Computed values

NiPd2Fe4Mn (space group P4/mmm), uniaxial strain ∥ [100]: +2.4% | r2SCAN | R at 589 nm: 60.35 % | 589 nm refractive index: 2.913 | 193 nm refractive index: 1.105
PdAuAg2In6 (space group P2), on the lattice of PdAuAg2Sn6 | PBEsol | R at 589 nm: 83.58 % | 589 nm refractive index: 1.261 | k at 589 nm: 5.061 | 193 nm refractive index: 0.576 | k at 193 nm: 1.664
Co2Ni3Ru (space group P3m1) | r2SCAN | R at 589 nm: 70.22 % | 589 nm refractive index: 2.636 | k at 589 nm: 4.711 | 193 nm refractive index: 1.127 | k at 193 nm: 1.994
Cu2Cd2PAs (space group P-6m2) | PBEsol | R at 589 nm: 57.43 % | 589 nm refractive index: 3.337 | k at 589 nm: 3.542 | 193 nm refractive index: 1.022 | k at 193 nm: 2.223
A7 phosphorus | r2SCAN+D3(BJ) | R at 589 nm: 60.80 % | 589 nm refractive index: 4.624 | k at 589 nm: 3.944 | 193 nm refractive index: 1.466 | k at 193 nm: 3.333; vs lab value: P (cubic): refractive index = 2.12 (at 589 nm)
cubic TiS2 (space group Fd-3m) | SG4 | R at 589 nm: 40.87 % | 589 nm refractive index: 2.253 | k at 589 nm: 2.158 | 193 nm refractive index: 1.156 | k at 193 nm: 1.958; vs lab value: TiS2 (P-3m1): refractive index = 3.79 (at 589 nm, only one index listed)
AgKCl3 (space group R-3c), starting from the R-3c structure | r2SCAN (remark: doubtful: two programs disagree under PBEsol) | R at 589 nm: 23.24 %
MnIn12 (space group Im-3) | r2SCAN | R at 589 nm: 85.47 % | 589 nm refractive index: 1.514 | k at 589 nm: 5.946 | 193 nm refractive index: 0.215 | k at 193 nm: 1.869
Mo3PtB4 (space group Pmmm) | r2SCAN | R at 589 nm: 60.41 % | 589 nm refractive index: 3.155 | 193 nm refractive index: 2.145
SnHfS2Te2 (space group P-3m1) | LDA | R at 589 nm: 24.55 % | 589 nm refractive index: 2.604 | k at 589 nm: 0.904 | 193 nm refractive index: 1.769 | k at 193 nm: 2.325
Al2InN2As (space group P3m1), at the lattice parameters of GaAl2N2As | PBEsol (remark: doubtful) | R at 589 nm: 37.12 % | 589 nm refractive index: 1.673
PbCo2Nb (space group Fm-3m), at the lattice parameters of NbCo2Sn | PBEsol | R at 589 nm: 55.12 % | 589 nm refractive index: 4.631 | k at 589 nm: 3.093 | 193 nm refractive index: 1.844 | k at 193 nm: 2.482
MgK2Cl2I2 (space group I4/mmm), at 0.5 gigapascals | G0W0+BSE | R at 589 nm: 8.966 % | 589 nm refractive index: 1.855
Ru4Pd4Ni (space group I4/mmm) | PBEsol | R at 589 nm: 77.66 % | 589 nm refractive index: 2.635 | 193 nm refractive index: 0.790 | k at 193 nm: 2.105
YHf4Mn5 (space group P4/mmm) | r2SCAN | R at 589 nm: 47.50 % | 589 nm refractive index: 3.006 | k at 589 nm: 2.618 | 193 nm refractive index: 1.359 | k at 193 nm: 2.422
cadmium(II) oxide (space group P63/mmc) | MS0 | R at 589 nm: 18.97 % | 589 nm refractive index: 2.388 | k at 589 nm: 0.557 | 193 nm refractive index: 2.014 | k at 193 nm: 0.598; vs lab value: CdO (phase not stated): refractive index = 2.49 (lithium light)
Ni3W (space group P63/mmc), +2.4% equibiaxial strain in (11-20) | PBEsol | R at 589 nm: 66.49 % | 589 nm refractive index: 4.792 | k at 589 nm: 4.863 | 193 nm refractive index: 1.025 | k at 193 nm: 2.184
Au2Ni (space group Cmmm), Amm2 ordered phase | PBEsol (remark: doubtful: it relaxed to a cell whose proportions differ from the given one's by over 8%) | R at 589 nm: 60.53 % | 589 nm refractive index: 2.734 | k at 589 nm: 3.710 | 193 nm refractive index: 1.507 | k at 193 nm: 1.598
Cu3Au-type Ni3Pt, shear strain of +2.4% between the [110] and [001] directions | PBEsol | R at 589 nm: 70.92 % | 589 nm refractive index: 2.403 | k at 589 nm: 4.633 | 193 nm refractive index: 1.396 | k at 193 nm: 1.732
ZnCdSe2 (space group Amm2) | OFR2 | R at 589 nm: 31.86 % | 589 nm refractive index: 3.546 | k at 589 nm: 0.384 | 193 nm refractive index: 2.044 | k at 193 nm: 2.243
V7Si (space group I4/mmm) | mTASK | R at 589 nm: 46.76 % | 589 nm refractive index: 3.033 | k at 589 nm: 2.554 | 193 nm refractive index: 1.104 | k at 193 nm: 2.326
ZrTa2S2Se4 (space group P3m1) | r2SCAN+D3(BJ) | R at 589 nm: 24.11 % | 589 nm refractive index: 2.782 | k at 589 nm: 0.599 | 193 nm refractive index: 2.145 | k at 193 nm: 2.047
β-PbO2 (space group P42/mnm), +1% biaxial strain in the (001) plane | r2SCAN | R at 589 nm: 19.68 % | 589 nm refractive index: 2.418 | k at 589 nm: 0.599 | 193 nm refractive index: 1.679 | k at 193 nm: 0.823; vs lab value: unstrained PbO2 (plattnerite, rutile type, P42/mnm): refractive index = 2.3 (at 589 nm, mean)
AlIn2Sb3 (space group Cmcm) | PBEsol | R at 589 nm: 74.78 % | 589 nm refractive index: 2.916 | k at 589 nm: 5.559 | 193 nm refractive index: 0.436 | k at 193 nm: 2.276